First-principles data

According to transition-state theory on r2SCAN+rVV10, the reaction Ru(tmm)(CO)3 → Ru(tmm)(CO)2* + CO* (Ru(tmm)(CO)3 = tricarbonyl(trimethylenemethane)ruthenium) at a full inhibitor layer of p-toluidine (bound by toluidine → C7H8N* + ½ H2; 4.0 per nm²) on bare Cu(111) (1.48 nm² cell, gas at 10 Pa) (remark: not checked against measurements; a surface atom is drawn up, over an unknown barrier; an unconfirmed saddle; the inhibitors move aside, over an unknown barrier; the product can fall back, so it assumes a further step that takes 1 s; with estimated vibrations) has a lg(r_net / s⁻¹) per site, competing pathways excluded, T = 150 °C of -28.4, a lg(r_net / s⁻¹) per site, competing pathways excluded, T = 250 °C of -25.5 and a lg(r_net / s⁻¹) per site, competing pathways excluded, T = 350 °C of -23.5.

At the transition-state theory on optB88-vdW//r2SCAN+rVV10 level, the reaction MoO2Cl2 → MoO2Cl* + Cl* at a full inhibitor layer of aniline (bound by aniline → C6H6N* + ½ H2; 3.9 per nm²) on (2×1)-O/Mo(110) with 1/2 ML of O at 3-fold sites (cell footprint 1.82 nm², gas pressure set to 10 Pa) (remark: not checked against measurements; from a constrained structure, not a true saddle; the inhibitors move aside, over an unknown barrier; the product can fall back, so it assumes a further step that takes 1 s; the top may be a constrained point on the way into the layer; with estimated vibrations) shows a lg(r_net / s⁻¹) per site, competing pathways excluded, T = 250 °C of -18.1, a lg(r_net / s⁻¹) per site, competing pathways excluded, T = 400 °C of -17.4 and a lg(r_net / s⁻¹) per site, competing pathways excluded, T = 550 °C of -16.8.

At the transition-state theory on HSE06-D3(BJ)//r2SCAN+rVV10 level, the reaction O-H* + Hf(NMe2)4 → O-Hf(NMe2)3* + HNMe2 (Hf(NMe2)4 = tetrakis(dimethylamido)hafnium) at a full inhibitor layer of CF3C2H4SH (bound by CF3C2H4SH + OH* → C3H4SF3* + H2O; 3.3 per nm²) on amorphous HfO2 surface bearing 6.7 OH groups per nm² (cell footprint 1.19 nm², gas pressure set to 10 Pa) (remark: not checked against measurements; an unconfirmed saddle; one patch of a glass that a learned potential made; the separated products may be too high; with estimated vibrations) shows a lg(r_net / s⁻¹) per site, competing pathways excluded, T = 150 °C of -10.0, a lg(r_net / s⁻¹) per site, competing pathways excluded, T = 250 °C of -9.6 and a lg(r_net / s⁻¹) per site, competing pathways excluded, T = 350 °C of -9.4.

According to transition-state theory on rev-vdW-DF2//r2SCAN+rVV10, the reaction AlHMe2 → AlHMe* + Me* (AlHMe2 = hydridodimethylaluminium) on bare Ru(0001) (1.01 nm² cell, gas at 10 Pa) (remark: this method missed its lab check on sticking probabilities; an upper limit; no saddle was found; other bonds change too) has a lg(r_net / s⁻¹) per site, competing pathways excluded, T = 150 °C of 4.5, a lg(r_net / s⁻¹) per site, competing pathways excluded, T = 250 °C of 4.5, a lg(r_net / s⁻¹) per site, competing pathways excluded, T = 350 °C of 4.4 and a lg(r_net / s⁻¹) per site, competing pathways excluded, T = 450 °C of 4.4.

According to transition-state theory on r2SCAN+rVV10, the reaction [C4H9S]* + HfI4 → I* + [C4H9S]HfI3 at a full inhibitor layer of butanethiol (bound by BuSH → C4H9S* + ½ H2; 6.1 per nm²), less one molecule per cell, on clean W(110) surface (cell footprint 1.48 nm², gas pressure set to 10 Pa) (remark: not checked against measurements; from a constrained structure, not a true saddle; the reference layer relaxed to a lower form; the top may be a constrained point on the way into the layer; with estimated vibrations) has a lg(r_net / s⁻¹) per site, competing pathways excluded, T = 150 °C of -23.4, a lg(r_net / s⁻¹) per site, competing pathways excluded, T = 250 °C of -19.3 and a lg(r_net / s⁻¹) per site, competing pathways excluded, T = 350 °C of -16.4.

At the transition-state theory on ωB97M-V//r2SCAN+rVV10 level, the reaction Co(CO)3(NO) → Co(CO)2(NO)* + CO on amorphous SiO2 with 4.1 OH per nm² (1.45 nm² cell, gas at 10 Pa) (remark: r2SCAN+rVV10 missed its lab check on sticking probabilities; its electronic state is in doubt; one patch of a glass that a learned potential made; the slab has a lower form) shows a lg(r_net / s⁻¹) per site, competing pathways excluded, T = 150 °C of -4.7, a lg(r_net / s⁻¹) per site, competing pathways excluded, T = 250 °C of -3.6, a lg(r_net / s⁻¹) per site, competing pathways excluded, T = 350 °C of -2.9 and a lg(r_net / s⁻¹) per site, competing pathways excluded, T = 450 °C of -2.3.

At the transition-state theory on r2SCAN+rVV10 level, the reaction CCTBA → Co2(CO)6* + C6H10* (CCTBA = dicobalt hexacarbonyl tert-butylacetylene) at a full inhibitor layer of aniline (bound by aniline → C6H6N* + ½ H2; 4.5 per nm²), less one molecule per cell, on bare TiN(100) (1.78 nm² cell, gas at 10 Pa) (remark: not checked against measurements; from a constrained structure, not a true saddle; its electronic state is in doubt; the final products' energy is unknown; the inhibitors move aside, over an unknown barrier; with estimated vibrations) shows a lg(r_net / s⁻¹) per site, competing pathways excluded, T = 150 °C of -54.1, a lg(r_net / s⁻¹) per site, competing pathways excluded, T = 250 °C of -44.2 and a lg(r_net / s⁻¹) per site, competing pathways excluded, T = 350 °C of -37.4.

At the transition-state theory on rev-vdW-DF2//r2SCAN+rVV10 level, the reaction [C8H18O3P]* + Mo(CO)6 → [C8H18O3P]Mo(CO)5* + CO at a full inhibitor layer of octylphosphonic acid (bound by OctPO3H2 → OctPO3H2*; 4.5 per nm²), less one molecule per cell, on amorphous Al2O3 surface bearing 7.2 OH groups per nm² (cell footprint 1.11 nm², gas pressure set to 10 Pa) (remark: not checked against measurements; one patch of a glass that a learned potential made; the reference layer relaxed to a lower form; the slab has a lower form; with estimated vibrations) shows a lg(r_net / s⁻¹) per site, competing pathways excluded, T = 150 °C of -18.4, a lg(r_net / s⁻¹) per site, competing pathways excluded, T = 250 °C of -14.9 and a lg(r_net / s⁻¹) per site, competing pathways excluded, T = 350 °C of -12.6.